Computed values

ZrSSe-on-SnS2 bilayer, with the ZrSSe layer ordered S-Zr-Se upward, going from AbC AcB to AbC BaC stacking by sliding, sites labeled bottom to top, uppercase for anions and lowercase for cations, strained to the same lattice parameter
functional: LDA
remark: not checked against measurements
lattice parameter: 3.638 Å
change in the electrostatic potential step (top vacuum minus bottom vacuum): -77.3 mV
switchable 2D polarization (half the absolute change in out-of-plane dipole moment per unit area): 0.342 pC/m
sliding barrier per cell (AbC BaC start): 29.40 meV per unit cell
areal sliding energy barrier out of AbC BaC stacking: 2.566 meV/Å^2
sliding barrier per cell (AbC AcB start): 4.71 meV per unit cell